Simulation summary

Calculations on Sc$_{3}$InS$_{6}$ [No. 146] with r2SCAN yield a net magnetic moment μ of 0.00 μB/atom. Calculations on Zr3RuO [Pnma] with r2SCAN yield a net magnetic moment μ of 0.00 μB/atom. With r2SCAN, we obtain for Hf3GeN2 [P63/mmc] a net magnetic moment μ of 0.00 μB/atom. Calculations on Cu$_{3}$TaTe$_{2}$S$_{2}$ [No. 35] with HSEsol yield a net magnetic moment μ of 0.00 μB/atom. With r2SCAN, we obtain for HfPdCu [I4mm] a net magnetic moment μ of 0.00 μB/atom. Calculations on Sc$_{3}$Co$_{2}$Si$_{3}$ [No. 63] with r2SCAN (remark: the magnetic order is undecided) yield a net magnetic moment μ of 0.00 μB/atom. With r2SCAN, we obtain for Zn$_{2}$TeO$_{5}$ [No. 33] a net magnetic moment μ of 0.00 μB/atom. Calculations on MgMn$_{2}$Si$_{2}$ [No. 139] with r2SCAN yield a net magnetic moment μ of 0.00 μB/atom. Calculations on Ca$_{3}$Fe$_{3}$SbSi$_{2}$O$_{14}$ [No. 150] with r2SCAN+U+rVV10 (remark: the magnetic order is undecided) yield a net magnetic moment μ of 0.22 μB/atom. With HSE06, we obtain for La$_{3}$BiO$_{6}$ [No. 148] a net magnetic moment μ of 0.00 μB/atom. With r2SCAN, we obtain for V2OF5 [P1] a net magnetic moment μ of 0.38 μB/atom. With HSE06, we obtain for xenotime-type holmium orthoarsenate (remark: 4f moments left out) a net magnetic moment μ of 0.00 μB/atom. With r2SCAN, we obtain for YAuZn$_{11}$ [No. 12] a net magnetic moment μ of 0.00 μB/atom. With HSEsol, we obtain for HgIn4Te2Se [P2/m] a net magnetic moment μ of 0.00 μB/atom. Calculations on Tl$_{2}$Cu$_{2}$SnTe$_{4}$ [No. 72] with r2SCAN+rVV10 yield a net magnetic moment μ of 0.00 μB/atom. With r2SCAN+U, we obtain for Ni$_{2}$V$_{4}$O$_{9}$ [No. 1] a net magnetic moment μ of 0.13 μB/atom.